Simulation summary

## Au3Zn (P-6m2), cadmium substitutional on zinc (Cd_Zn), substitution level 1/9
PBEsol results
remark: doubtful
density of states within about 0.4 eV of the Fermi level: 0.387 states/eV per atom